First-principles data

HSE06 on r2SCAN geometries predicts that a Zn atom (bonded to 3 O; to 4 O without the defect; 1.77 Å from the defect) at an O vacancy with one H 4.1 Å away (charge -1; as H on metal; the missing O was bonded to 1 In and 3 Zn; the metals nearest to the vacant site are In at 1.4 Å, Zn at 1.8 Å, Zn at 2.1 Å, Zn at 2.7 Å and Zn at 3.3 Å) in amorphous In-Zn oxide (In:Zn = 1:3) (remark: such values missed their lab check; a learned potential made the glass; it may ionize in a larger cell; metals trap two of the electrons, and in HSE06 such forms are almost never as stable as charge +1; the sign means little, as η is near 1) has a C_Q (e²qQ/h) of ⁶⁷Zn of -15.2 MHz. HSE06 on r2SCAN geometries gives a Zn atom (bonded to 4 O; 1.84 Å from the defect) at an O vacancy (charge +2; the missing O was bonded to 1 In and 3 Zn; nearest metals Zn at 1.8 Å, In at 2.5 Å, Zn at 2.5 Å, Zn at 2.6 Å and In at 3.3 Å) in a-In-Zn-O (cation ratio In:Zn = 1:2) (remark: such values missed their lab check; a learned potential made the glass; includes a lasting rearrangement of the glass) a C_Q (e²qQ/h) of ⁶⁷Zn of 23.3 MHz. r²SCAN gives a Zn atom (bonded to 4 O; 3.43 Å from the defect) at an O vacancy (charge 0; the missing O was bonded to 3 Ga; nearest metals Ga at 1.3 Å, Ga at 1.8 Å, Ga at 2.9 Å, Zn at 3.4 Å and Ga at 3.5 Å) in a-Ga-Zn-O (cation ratio Ga:Zn = 2:1) (remark: such values missed their lab check; a learned potential made the glass; includes a lasting rearrangement of the glass) a C_Q (e²qQ/h) of ⁶⁷Zn of 28.0 MHz and an asymmetry parameter of the nuclear quadrupole interaction of 0.84. HSE06 on r2SCAN geometries predicts that a Zn atom (bonded to 4 O at 1.87 to 2.09 Å) (the higher in coupling of 2 such) in a-Ga-Zn-O (cation ratio Ga:Zn = 1:2) (defect-free, quenched sample 3) (remark: such values missed their lab check; a learned potential made the glass) has a C_Q (e²qQ/h) of ⁶⁷Zn of 24.4 MHz. HSE06 on r2SCAN geometries gives a Zn atom (bonded to 4 O at 1.88 to 2.11 Å) in a-Ga-Zn-O (cation ratio Ga:Zn = 1:1) (defect-free, quenched sample 7) (remark: such values missed their lab check; a learned potential made the glass) a C_Q (e²qQ/h) of ⁶⁷Zn of 23.2 MHz. HSE06 on r2SCAN geometries predicts that a Zn atom (bonded to 4 O at 1.98 to 2.19 Å) in a-In-Zn-O (cation ratio In:Zn = 1:5) (defect-free, quenched sample 3) (remark: such values missed their lab check; a learned potential made the glass) has a C_Q (e²qQ/h) of ⁶⁷Zn of -18.0 MHz. r²SCAN gives a Zn atom (bonded to 4 O and 1 H; to 4 O without the defect; 1.67 Å from the defect) at interstitial H (charge -1; as H on metal; nearest metals Zn at 1.6 Å, Zn at 1.7 Å, Ga at 3.0 Å, Ga at 3.1 Å and Zn at 3.6 Å) in a-In–Ga–Zn–O with cation ratio In:Ga:Zn = 1:1:4 (remark: such values missed their lab check; a learned potential made the glass; usually not the lowest form at this charge) a C_Q (e²qQ/h) of ⁶⁷Zn of -15.1 MHz and an asymmetry parameter of the nuclear quadrupole interaction of 0.67. LAK on r2SCAN geometries predicts that a Zn atom (with a share of the trapped electrons; neighbours O at 1.87, 1.94 and 2.05 Å; nearest metal In at 2.71 Å; 2.23 Å from the defect) at an O vacancy (charge 0; the missing O was bonded to 1 In and 3 Zn; nearest metals In at 1.5 Å, Zn at 1.9 Å, Zn at 2.2 Å, Zn at 2.9 Å and Zn at 3.3 Å) in amorphous In-Zn oxide (In:Zn = 1:1) (remark: such values missed their lab check; a learned potential made the glass) has a C_Q (e²qQ/h) of ⁶⁷Zn of -29.9 MHz and an asymmetry parameter of the nuclear quadrupole interaction of 0.53. HSE06 on r2SCAN geometries gives a Zn atom (bonded to 4 O at 1.89 to 2.09 Å) in amorphous In-Ga-Zn oxide (In:Ga:Zn = 1:3:6) (defect-free, quenched sample 7) (remark: such values missed their lab check; a learned potential made the glass; the sign means little, as η is near 1) a C_Q (e²qQ/h) of ⁶⁷Zn of -27.5 MHz. LAK on r2SCAN geometries gives a Zn atom (bonded to 4 O; 3.84 Å from the defect) at an O vacancy holding one H (charge -1; as H on metal; the missing O was bonded to 3 In and 1 Zn; nearest metals In at 2.0 Å, Zn at 2.4 Å, In at 2.4 Å, In at 2.5 Å and Zn at 2.9 Å) in a-In–Ga–Zn–O with cation ratio In:Ga:Zn = 2:1:3 (remark: such values missed their lab check; a learned potential made the glass; metals trap two of the electrons, and in HSE06 such forms are almost never as stable as charge +1; includes a lasting rearrangement of the glass) a C_Q (e²qQ/h) of ⁶⁷Zn of 46.3 MHz. HSE06 on r2SCAN geometries gives a Zn atom (bonded to 4 O; 3.45 Å from the defect) at an O vacancy holding one H (charge -1; as H on metal; the missing O was bonded to 1 Ga and 3 Zn; nearest metals Ga at 1.6 Å, Zn at 1.7 Å, Zn at 2.1 Å, Zn at 2.2 Å and Zn at 3.0 Å) in a-Ga-Zn-O (cation ratio Ga:Zn = 1:5) (remark: such values missed their lab check; a learned potential made the glass; it may ionize in a larger cell; metals trap two of the electrons, and in HSE06 such forms are almost never as stable as charge +1) a C_Q (e²qQ/h) of ⁶⁷Zn of 21.2 MHz.